Simulation summary

DD-RSH-CAM gives H-type La₂Si₂O₇ (+0.75% uniaxial strain parallel to [010]) a theoretical VBM–CBM gap of 8.6 eV.

SCAN predicts that Hg₃CdSe₂Te₂ (R3m) has a theoretical VBM–CBM gap of 0.0 eV.